Within anisotropic Eliashberg theory in PBEsol, with spin-orbit coupling, Nb<sub>6</sub>Bi intermetallic (space group P4/nmm) is found to have an anisotropic Migdal–Eliashberg critical temperature T<sub>c</sub> with spin–orbit coupling (SOC) of 10.0 K.
Within anisotropic Eliashberg theory in PBEsol, with spin-orbit coupling, La2PbSe (space group P4/mmm) is found to have an anisotropic Migdal–Eliashberg critical temperature T<sub>c</sub> with spin–orbit coupling (SOC) of 0.0 K.